| formula | space group | theory | volume [Å³ per atom] |
|---|---|---|---|
| Sr3Pd8Zn | R3m | r²SCAN | 19.4 |